Computed values

GGA-PBEsol gives ScAgSe2 (P3m1, #156) an average volume per atom of 23.0 Å³ per atom.
SCAN gives RbY2TlTe4 (P-6m2, #187) a calculated direct band gap of 2.321 eV.
GGA-PBEsol gives TiPdNiGa (F-43m, #216) an elastic stiffness c44 of 72.22 GPa and a ν (Hill average) of 0.422.
HSE gives ordered CsCl0.2I0.8 (Immm, #71) a calculated direct band gap of 4.888 eV.